{"formula": "In(NMe2)3 adsorbed on bare amorphous InGaZnO4", "case": "intact molecule, surface coverage 0.86 nm^-2", "xc": "r2SCAN+rVV10", "remark": "one small patch, and a learned potential made the glass", "adsorbate charge state from Bader charge analysis (net charge, electron gain negative) [e]": 0.26, "ΔE_vac on adsorption [eV]": -1.59}
{"formula": "AlClI3* on Al/Co-terminated CoAl(110)", "xc": "rev-vdW-DF2", "remark": "some starts fell apart, so it may be short-lived", "sum of net atomic Bader charges over the adsorbate [e]": -0.36, "work-function difference between the surface with and without the adsorbate, one adsorbate per 0.91 nm² [eV]": -0.25, "highest unscaled harmonic adsorbate frequency ω_max [cm⁻¹]": 512}
{"formula": "CO adsorbed on hydroxylated monoclinic HfO2(-111), with 2.3 terminal OH, 2.3 bridging OH and 2.3 H2O per nm²", "case": "intact molecule, surface coverage 0.76 nm^-2", "xc": "r2SCAN+rVV10", "adsorbate charge state from Bader charge analysis (net charge, electron gain negative) [e]": -0.01, "ΔE_vac on adsorption [eV]": -0.11}
{"formula": "adsorbed C2H5 on Al-terminated Al3Ta(110)", "xc": "rev-vdW-DF2", "sum of net atomic Bader charges over the adsorbate [e]": -0.72, "work-function difference between the surface with and without the adsorbate, one adsorbate per 1.4 nm² [eV]": 0.15, "highest unscaled harmonic adsorbate frequency ω_max [cm⁻¹]": 2971}
{"formula": "RuOCp adsorbed on Ru(0001)", "xc": "rev-vdW-DF2", "sum of net atomic Bader charges over the adsorbate [e]": -0.51, "work-function difference between the surface with and without the adsorbate, one adsorbate per 1.02 nm² [eV]": -1.02, "highest unscaled harmonic adsorbate frequency ω_max [cm⁻¹]": 3155}
{"formula": "atomic F adsorbed on Al-terminated RuAl(100) precovered with 16.7 F per nm²", "case": "supercell area of 1.07 nm²", "xc": "rev-vdW-DF2", "remark": "the surface itself rearranges; the search may have missed a lower arrangement of the layer", "sum of net atomic Bader charges over the adsorbate [e]": -0.90, "ΔWF on adsorption [eV]": -0.28, "highest unscaled harmonic adsorbate frequency ω_max [cm⁻¹]": 465}
{"formula": "SiCl2F* on Co/Si-terminated CoSi(100)", "xc": "rev-vdW-DF2", "sum of net atomic Bader charges over the adsorbate [e]": -0.25, "work-function difference between the surface with and without the adsorbate, one adsorbate per 1.17 nm² [eV]": 0.63, "highest unscaled harmonic adsorbate frequency ω_max [cm⁻¹]": 823}
{"formula": "Zn(C2H5) on Mo(110)", "xc": "rev-vdW-DF2", "sum of net atomic Bader charges over the adsorbate [e]": -0.05, "work-function difference between the surface with and without the adsorbate, one adsorbate per 1.12 nm² [eV]": -0.05, "highest unscaled harmonic adsorbate frequency ω_max [cm⁻¹]": 2994}
{"formula": "hydroxylated monoclinic ZrO2(-111) (4.5 bridging OH per nm²) with adsorbed NH3", "case": "intact molecule, surface coverage 0.75 nm^-2", "xc": "r2SCAN+rVV10", "remark": "a bond of the surface opens", "adsorbate charge state from Bader charge analysis (net charge, electron gain negative) [e]": 0.06, "ΔE_vac on adsorption [eV]": -0.21}
{"formula": "BuSH adsorbed on amorphous SiO2 with 4.1 F per nm²", "case": "coverage 0.69 per nm², intact", "xc": "r2SCAN+rVV10", "remark": "one small patch, and a learned potential made the glass; the surface is metastable, as it has a lower form", "adsorbate charge state from Bader charge analysis (net charge, electron gain negative) [e]": 0.04, "ΔE_vac on adsorption [eV]": -0.13}
{"formula": "MoO2Cl2 on clean Ni(111)", "case": "intact molecule, surface coverage 1.20 nm^-2", "xc": "r2SCAN+rVV10", "remark": "at best metastable, as a reacted form is lower in r2SCAN+rVV10", "adsorbate charge state from Bader charge analysis (net charge, electron gain negative) [e]": -1.05, "adsorbate-induced work-function shift, Δφ [eV]": 0.35, "absolute Hirshfeld spin moment of the adsorbate [μB]": 0.68}
{"formula": "CF adsorbed on bare C54-TiSi2(001)", "case": "coverage 0.64 per nm², intact", "xc": "r2SCAN+rVV10", "remark": "the thin slab distorts; the surface is metastable, as it has a lower form; at best metastable, as a reacted form is lower in r2SCAN+rVV10", "adsorbate charge state from Bader charge analysis (net charge, electron gain negative) [e]": -2.03, "adsorbate-induced work-function shift, Δφ [eV]": 0.19, "absolute Hirshfeld spin moment of the adsorbate [μB]": 0.00}
{"formula": "tricarbonyl(2,3-dimethylbutadiene)ruthenium adsorbed on bare β-Mo2N(001)", "case": "intact molecule, surface coverage 0.69 nm^-2", "xc": "r2SCAN+rVV10", "remark": "partly dissociated, with a bond stretched by over 18%; the surface is metastable, as it has a lower form", "adsorbate charge state from Bader charge analysis (net charge, electron gain negative) [e]": -2.56, "adsorbate-induced work-function shift, Δφ [eV]": 0.23}
{"formula": "cyclo[CH(O)CH2CHCHCHCH] adsorbed on Rh(111)", "xc": "rev-vdW-DF2", "sum of net atomic Bader charges over the adsorbate [e]": -0.52, "work-function difference between the surface with and without the adsorbate, one adsorbate per 1.01 nm² [eV]": -1.08, "highest unscaled harmonic adsorbate frequency ω_max [cm⁻¹]": 3035}
{"formula": "Hf(OEt)4 adsorbed on amorphous Al2O3 with 7.2 OH per nm²", "case": "intact molecule, surface coverage 0.45 nm^-2", "xc": "r2SCAN+rVV10", "remark": "one small patch, and a learned potential made the glass; the surface is metastable, as it has a lower form; a bond of the surface opens", "adsorbate charge state from Bader charge analysis (net charge, electron gain negative) [e]": -0.12, "ΔE_vac on adsorption [eV]": 0.02}
{"formula": "AlMe2Cl adsorbed on bare TiN(100)", "case": "coverage 0.86 per nm², intact", "xc": "r2SCAN+rVV10", "adsorbate charge state from Bader charge analysis (net charge, electron gain negative) [e]": 0.01, "adsorbate-induced work-function shift, Δφ [eV]": 0.50}
{"formula": "W(NtBu)2(NMe2)2 adsorbed on Si0.5Ge0.5(100)-(2×1), with one Cl on each dimer atom", "case": "intact molecule, surface coverage 0.41 nm^-2", "xc": "r2SCAN+rVV10", "remark": "the gap nearly closes, so it's sensitive to the cell and method; one random arrangement of the alloy", "adsorbate charge state from Bader charge analysis (net charge, electron gain negative) [e]": 0.04, "ΔE_vac on adsorption [eV]": -0.12}
{"formula": "clean anatase TiO2(101) with adsorbed TiF4", "case": "intact molecule, surface coverage 0.86 nm^-2", "xc": "r2SCAN+rVV10", "adsorbate charge state from Bader charge analysis (net charge, electron gain negative) [e]": -0.10, "ΔE_vac on adsorption [eV]": 0.65}
{"formula": "1,3-dimethylimidazol-2-ylidene adsorbed on β-Si3N4(0001) with 6.0 NH2 and 6.0 NH per nm²", "case": "intact molecule, surface coverage 0.67 nm^-2", "xc": "r2SCAN+rVV10", "adsorbate charge state from Bader charge analysis (net charge, electron gain negative) [e]": 0.02, "ΔE_vac on adsorption [eV]": -0.15}
{"formula": "CNH adsorbed on Si-terminated PtSi(011) (axes b < a < c)", "xc": "rev-vdW-DF2", "sum of net atomic Bader charges over the adsorbate [e]": -0.43, "work-function difference between the surface with and without the adsorbate, one adsorbate per 1.58 nm² [eV]": -0.57, "highest unscaled harmonic adsorbate frequency ω_max [cm⁻¹]": 3486}
{"formula": "SiH2 adsorbed on Si-terminated CoSi2(111)", "xc": "rev-vdW-DF2", "sum of net atomic Bader charges over the adsorbate [e]": 0.15, "work-function difference between the surface with and without the adsorbate, one adsorbate per 1.12 nm² [eV]": -0.17, "highest unscaled harmonic adsorbate frequency ω_max [cm⁻¹]": 2127}
{"formula": "WF6 on clean Ti(0001)", "case": "intact molecule, surface coverage 0.84 nm^-2", "xc": "r2SCAN+rVV10", "remark": "partly dissociated, with a bond stretched by over 18%; the slab's magnetism is unchecked; the slab's magnetism is probably much exaggerated; at best metastable, as a reacted form is lower in r2SCAN+rVV10; some Bader basins are ill defined", "adsorbate charge state from Bader charge analysis (net charge, electron gain negative) [e]": -1.86}
{"formula": "(benzene)(1,3-cyclohexadiene)ruthenium adsorbed on 4H-SiC(0001), with one OH on each top Si atom", "case": "coverage 1.02 per nm², intact", "xc": "r2SCAN+rVV10", "remark": "an idealized termination", "adsorbate charge state from Bader charge analysis (net charge, electron gain negative) [e]": 0.01, "ΔE_vac on adsorption [eV]": -0.03}
{"formula": "BCl on W(110)", "xc": "rev-vdW-DF2", "sum of net atomic Bader charges over the adsorbate [e]": -0.64, "work-function difference between the surface with and without the adsorbate, one adsorbate per 1.14 nm² [eV]": 0.25, "highest unscaled harmonic adsorbate frequency ω_max [cm⁻¹]": 827}